Within PET-MAD-S 1.6 (machine-learned potential), wurtzite InP (space group P63mc) (+2% uniaxial strain along [0001], other dimensions held) is found to have an E(ε) − E(0) of 4.000 meV atom⁻¹ and an applied uniaxial stress (σ > 0 for tension) of 2.487 GPa. Within MACE-MPA-0 (machine-learned potential), AgAlSSe (space group Cc) (+1.5% biaxial strain in the (010) plane) is found to have an E(ε) − E(0) of 2.632 meV atom⁻¹ and a mean in-plane stress σ<sub>∥</sub> (positive = tensile) of 1.193 GPa. MgSnAs2 (space group R3m) (-1.5% uniaxial strain along [11-20]) was studied in PET-MAD-S 1.6 (machine-learned potential), where its E(ε) − E(0) equals 1.132 meV atom⁻¹ and its applied uniaxial stress (σ > 0 for tension) equals -0.888 GPa. Within PBE, 4H-copper (space group P6<sub>3</sub>/mmc) (+1% uniaxial strain along [11-20]) (remark: doubtful: it includes the strain energy of another functional's geometry) is found to have an E(ε) − E(0) of -2.839 meV atom⁻¹. kesterite-type copper zinc tin selenide (-1.5% biaxial strain in the (001) plane) was studied in r2SCAN, where its E(ε) − E(0) equals 2.586 meV atom⁻¹ and its mean in-plane stress σ<sub>∥</sub> (positive = tensile) equals -1.160 GPa. Within PET-OMAD-S (machine-learned potential), ordered Ta<sub>0.5</sub>Nb<sub>0.5</sub>N (space group P-3m1) (-2.4% biaxial strain in the (0001) plane) is found to have an E(ε) − E(0) of 24.66 meV atom⁻¹ and a mean in-plane stress σ<sub>∥</sub> (positive = tensile) of -16.71 GPa. Within PBE+D3, ordered Mg<sub>0.5</sub>Zn<sub>0.5</sub>O (space group R3m) (-0.8% biaxial strain in the (0001) plane) is found to have an E(ε) − E(0) of 1.198 meV atom⁻¹ and a mean in-plane stress σ<sub>∥</sub> (positive = tensile) of -1.717 GPa. Within r2SCAN, ferric antimonate (space group F222) (+2.4% biaxial strain in the (100) plane, other dimensions held) is found to have an E(ε) − E(0) of 16.26 meV atom⁻¹ and a mean in-plane stress σ<sub>∥</sub> (positive = tensile) of 8.333 GPa. Ni<sub>3</sub>Sn<sub>2</sub>Sb<sub>2</sub> (space group Cm) (-1% biaxial strain in the (001) plane) was studied in SevenNet-0 (machine-learned potential), where its E(ε) − E(0) equals 0.880 meV atom⁻¹ and its mean in-plane stress σ<sub>∥</sub> (positive = tensile) equals -0.777 GPa. ordered Si<sub>0.5</sub>Ge<sub>0.5</sub> (space group P-6m2) (-1.6% uniaxial strain along [11-20]) was studied in PBE, where its E(ε) − E(0) equals 2.553 meV atom⁻¹ and its applied uniaxial stress (σ > 0 for tension) equals -2.193 GPa. InAlPAs (space group P3m1) (+1% biaxial strain in the (0001) plane, other dimensions held) was studied in PBEsol, where its E(ε) − E(0) equals 2.438 meV atom⁻¹ and its mean in-plane stress σ<sub>∥</sub> (positive = tensile) equals 1.614 GPa. Within PBEsol, GeSi5N8 (space group I-4) (+1.6% biaxial strain in the (001) plane, other dimensions held) is found to have an E(ε) − E(0) of 8.333 meV atom⁻¹ and a mean in-plane stress σ<sub>∥</sub> (positive = tensile) of 8.455 GPa. Within PBE, AgCuO (space group Cmme) (+2% uniaxial strain along [001]) is found to have an E(ε) − E(0) of 0.266 meV atom⁻¹ and an applied uniaxial stress (σ > 0 for tension) of 0.206 GPa. Within r2SCAN, TiSi<sub>3</sub>O<sub>8</sub> (space group P-4m2) (+2% uniaxial strain along [001]) is found to have an E(ε) − E(0) of 1.687 meV atom⁻¹ and an applied uniaxial stress (σ > 0 for tension) of 1.495 GPa. Within PBE, Pb<sub>3</sub>SnSe<sub>4</sub> (space group P4/mmm) (+1.6% uniaxial strain along [110]) is found to have an E(ε) − E(0) of 2.422 meV atom⁻¹ and an applied uniaxial stress (σ > 0 for tension) of 1.630 GPa. Within SevenNet-0 (machine-learned potential), Sr2HfRuO6 (space group I4/m) (-2% biaxial strain in the (100) plane) is found to have an E(ε) − E(0) of 8.957 meV atom⁻¹ and a mean in-plane stress σ<sub>∥</sub> (positive = tensile) of -5.559 GPa. Within PET-MAD-S 1.6+D3(BJ) (machine-learned potential), WSSe (space group P-3m1) (+2% biaxial strain in the (0001) plane) is found to have an E(ε) − E(0) of 13.14 meV atom⁻¹ and a mean in-plane stress σ<sub>∥</sub> (positive = tensile) of 5.332 GPa. PdCo3GeSi3 (space group R3) (-1% biaxial strain in the (0001) plane) was studied in PET-MAD-S 1.6 (machine-learned potential), where its E(ε) − E(0) equals 1.968 meV atom⁻¹ and its mean in-plane stress σ<sub>∥</sub> (positive = tensile) equals -2.619 GPa. NiAuSn8 (space group C222) (+2% biaxial strain in the (001) plane, other dimensions held) was studied in PBE (remark: doubtful), where its E(ε) − E(0) equals 7.641 meV atom⁻¹. lanthanum yttriate (space group P3m1) (+2.4% uniaxial strain along [1-100]) was studied in LDA, where its E(ε) − E(0) equals 1.552 meV atom⁻¹ and its applied uniaxial stress (σ > 0 for tension) equals 1.378 GPa. rock salt indium(II) telluride (-3% uniaxial strain along [001], other dimensions held) was studied in PET-OMat-S (machine-learned potential), where its E(ε) − E(0) equals 7.162 meV atom⁻¹ and its applied uniaxial stress (σ > 0 for tension) equals -2.582 GPa. Ti<sub>4</sub>AlN<sub>3</sub> (space group P6<sub>3</sub>/mmc) (-1.5% uniaxial strain along [0001]) was studied in PET-MAD-S 1.6+D3(BJ) (machine-learned potential), where its E(ε) − E(0) equals 2.519 meV atom⁻¹ and its applied uniaxial stress (σ > 0 for tension) equals -4.769 GPa. Within CHGNet 0.3.0 (machine-learned potential), ZrMoC<sub>2</sub> (space group R-3m) (-3.6% uniaxial strain along [0001]) is found to have an E(ε) − E(0) of 7.104 meV atom⁻¹ and an applied uniaxial stress (σ > 0 for tension) of -5.227 GPa. Within Tersoff (force field), GeSi<sub>5</sub> (space group C2/m) (-2% uniaxial strain along [010]) is found to have an E(ε) − E(0) of 3.566 meV atom⁻¹ and an applied uniaxial stress (σ > 0 for tension) of -2.771 GPa. A 2D sheet of Hf<sub>3</sub>ZrSe<sub>7</sub>Te (+1.2% biaxial strain in its plane) was studied in PET-OMat-S (machine-learned potential), where its E(ε) − E(0) equals 2.735 meV atom⁻¹ and its average in-plane stress (tensile positive) equals 0.851 N/m. ordered Ge<sub>1.5</sub>Si<sub>1.5</sub>N<sub>4</sub> (space group P-6) (+1% biaxial strain in the (0001) plane) was studied in SevenNet-l3i5 (machine-learned potential), where its E(ε) − E(0) equals 3.124 meV atom⁻¹ and its mean in-plane stress σ<sub>∥</sub> (positive = tensile) equals 4.227 GPa. Within GFN1-xTB (tight binding), vanadium(III) nitride (space group P6<sub>3</sub>/mmc) (+1.5% biaxial strain in the (0001) plane) is found to have an E(ε) − E(0) of 3.335 meV atom⁻¹ and a mean in-plane stress σ<sub>∥</sub> (positive = tensile) of 3.438 GPa. Li<sub>4</sub>NbO<sub>4</sub> (space group I4/m) (+1.5% biaxial strain in the (001) plane, other dimensions held) was studied in PBEsol, where its E(ε) − E(0) equals 2.544 meV atom⁻¹ and its mean in-plane stress σ<sub>∥</sub> (positive = tensile) equals 2.631 GPa. SnPbO<sub>2</sub> (space group Cmc2<sub>1</sub>) (+4.5% biaxial strain in the (001) plane, other dimensions held) was studied in vdW-DF-C09, where its E(ε) − E(0) equals 27.16 meV atom⁻¹ and its mean in-plane stress σ<sub>∥</sub> (positive = tensile) equals 4.888 GPa. TiF<sub>2</sub>Br<sub>2</sub> (space group Cmmm) (-0.8% biaxial strain in the (010) plane) was studied in MACE-MPA-0+D3(BJ) (machine-learned potential), where its E(ε) − E(0) equals 1.414 meV atom⁻¹ and its mean in-plane stress σ<sub>∥</sub> (positive = tensile) equals -1.143 GPa. RbLuSe<sub>2</sub> (space group R-3m) (-3% uniaxial strain along [0001]) was studied in PBEsol, where its E(ε) − E(0) equals 4.509 meV atom⁻¹ and its applied uniaxial stress (σ > 0 for tension) equals -1.992 GPa. HfMoN2 (space group P-6m2) (-0.75% biaxial strain in the (0001) plane) was studied in PET-OMAD-S (machine-learned potential), where its E(ε) − E(0) equals 1.638 meV atom⁻¹ and its mean in-plane stress σ<sub>∥</sub> (positive = tensile) equals -3.332 GPa.